First-principles data

vanadium molybdenum nitride (V3MoN4) [Fmm2, orthorhombic], (102) surface plane / r²SCAN / surface energy γ: 3.2 J/m2
Zn4GeTe5 [P3m1, trigonal], temperature: 300 / r2SCAN+rVV10 / phonon thermal conductivity along the c axis at 300 K from r2SCAN Boltzmann transport calculations: 2.52 W m⁻¹ K⁻¹
lithium hydrogen sulfide (LiSH) [P4/nmm, tetragonal] / HSE / theoretical bandgap: 3.9 eV
Ni-Cu-Al compound NiCuAl4 [P4/mmm, tetragonal] / r²SCAN / V/N: 15 Å³/atom